Simulation summary

(0001) face of bare cobalt, ordered monolayer of the thiol C12H26S (R-SH → RS* + ½ H2, R = dodecyl), areal density 5.44 nm⁻², 2-molecule supercell / rev-vdW-DF2 (remark: not checked against measurements; uncertain by about 0.2 μB) / spin moment of the ferromagnetic slab after coating minus that before -0.4 μB per molecule
amorphous In-Ga-Zn oxide (In:Ga:Zn = 1:4:1), O atom (bonded to 3 Ga; to 4 Ga without the defect; 3.81 Å from the defect) at an O vacancy holding two H (charge 0; as two H on metals; the missing O was bonded to 2 Ga and 1 Zn; nearest metals Ga at 1.8 Å, Ga at 2.4 Å, Zn at 2.6 Å, Ga at 3.0 Å and Ga at 3.6 Å) / LAK on r²SCAN geometries (remark: such values missed their lab check; a learned potential made the glass; includes a lasting rearrangement of the glass) / ¹⁷O QCC (C_Q) 4.93 MHz
isolated Sn adatom on Ti(0001) at an A step (square microfacet) / transition-state theory on RPBE with PBEsol's prefactor (remark: the same calculation in r2SCAN+rVV10 missed its lab check on barriers; the prefactor is assumed, and may be tenfold off) / step-down rate per path via exchange with a step-edge atom at 25 °C 1.7e+07 s⁻¹ / step-down rate per path via exchange with a step-edge atom at 100 °C 1.7e+08 s⁻¹ / step-down rate per path via exchange with a step-edge atom at 250 °C 2.4e+09 s⁻¹ / step-down rate per path via exchange with a step-edge atom at 400 °C 1e+10 s⁻¹
F/Si(111), coverage 1.3 F nm⁻², adsorbed on the clean 2×2 adatom/rest-atom reconstruction, in-plane supercell area: 1.53 nm2 / RPBE//r²SCAN+rVV10 (remark: r2SCAN+rVV10 missed its lab check on level shifts) / vacuum potential energy step change from the unmodified surface, relative to the deep-slab potential 0.23 eV
amorphous HfAl2O5, one Ne atom, at one cell's bottleneck, in a ring of 4 Al, 1 Hf and 5 O atoms, centred 1.87 Å from the nearest atom of the undisturbed glass, closest contact Ne to O 2.19 Å, at the transition state / r²SCAN+rVV10 (remark: a learned potential made the glass; the top is approximate, as no saddle converged) / highest harmonic frequency from the guest-only partial Hessian 440 cm⁻¹ / 2nd highest harmonic frequency of the guest (host atoms fixed) 290 cm⁻¹
Al_Ga near the pseudomorphic Al0.25Ga0.75N/GaN(0001) heterointerface, 1.0 Å into the GaN from interface 1, the Ga face, (0001), of GaN against Al0.25Ga0.75N, at a site bonded to 4 N, Fermi level at the VBM of GaN, against fcc Al and α-Ga / HISS (remark: one site in one model; a hybrid's energy for a metal is a doubtful reference; not checked against measurements) / formation energy (q = 0) -1.94 eV
reaction H2* → 2 H* on Ru(0001) precovered with 0.6 cymene per nm², 1.59 nm² cell, cymene: p-cymene / harmonic transition-state theory on RPBE//rev-vdW-DF2 (remark: any barrier to entering the layer is left out) / log10 of the probability of reaction per impinging gas molecule at 300 °C, provided the layer does not block it -0.1
4H-SiC (P63mc), O on C's site next to a vacancy of C, on the hexagonal site of C and the quasi-cubic site of C, net spin 1 μB at charge +1 and 0 μB at charge 0 / DFT (r2SCAN) (remark: such values missed their lab check) / relaxation energy in charge state +1, from the equilibrium geometry of charge state 0 0.45 eV / Huang-Rhys parameter for charge state +1, from the relaxed geometry of charge state 0 9.0 / effective phonon energy ħΩ in charge state +1, along the +1/0 configuration coordinate 44 meV / relaxation energy in charge state 0, from the equilibrium geometry of charge state +1 0.51 eV / Huang-Rhys parameter for charge state 0, from the relaxed geometry of charge state +1 9.1 / effective phonon energy ħΩ in charge state 0, along the +1/0 configuration coordinate 50 meV
amorphous indium-zinc oxide (5:1 In:Zn), 14 non-hydroxyl O atoms (those within 4 Å of the defect) at interstitial H (charge -1; as a hydroxyl; nearest metals In at 2.6 Å, In at 2.7 Å, In at 2.7 Å, In at 3.0 Å and In at 3.1 Å) / DFT (r2SCAN) (remark: not checked against measurements; a learned potential made the glass; it may ionize in a larger cell; metals trap two of the electrons, and in HSE06 such forms are almost never as stable as charge +1; includes a lasting rearrangement of the glass; without the cell's charged background, about 0.2 eV higher per unit of positive charge) / mean initial-state O 1s core-level shift (CLS) in binding energy vs. the same atoms without the defect -0.02 eV
amorphous In-Ga-Zn-O (In:Ga:Zn = 2:3:1), O atom (bonded to 1 In, 1 Ga and 1 Zn at 1.89 to 2.11 Å), non-defective cell, melt-quench realization 6 / r²SCAN with semicore states (remark: such values missed their lab check; a learned potential made the glass) / ¹⁷O QCC (C_Q) 4.81 MHz
restructured form of amorphous Al2O3 with OH, subsequently with OH swapped for F at 3.6/nm², recoil ejection of AlF from the surface, 28.56 eV recoil along the outward surface normal applied to AlF as a unit, bridging ligands included, 4 Al-O and 1 F-Al surface bonds, Al 2.39 Å beneath the topmost atom, 1.11 nm² supercell, T = 0 K, single MD trajectory / r²SCAN molecular dynamics (remark: a learned potential made the glass) / AlF displacement along the outward normal at t = 4.98 fs 0.54 angstrom / AlF displacement along the outward normal at t = 10.23 fs 1.07 angstrom / AlF displacement along the outward normal at t = 14.8 fs 1.51 angstrom / AlF displacement along the outward normal at t = 20.57 fs 2.02 angstrom / AlF displacement along the outward normal at t = 27.42 fs 2.57 angstrom / AlF displacement along the outward normal at t = 34.05 fs 3.03 angstrom
the reaction SiHCl3* → SiHCl2* + Cl* on Si-terminated Mo3Si(110) precovered with 7.4 Br per nm², 1.35 nm² cell / harmonic transition-state theory on optB88-vdW//rev-vdW-DF2 (remark: the same calculation in rev-vdW-DF2 missed its lab check on clean surfaces' barriers; an adsorbed state may be short-lived; the barrier may be too high, as the path starts above the reactants' lowest state; the layer rearranges into a higher form than its reference, and a lower one may exist; a lower path may have been missed) / log₁₀(k_−1/s⁻¹), reverse step, per site with θ = 1 for each reacting adsorbate, T = 300 °C 9.1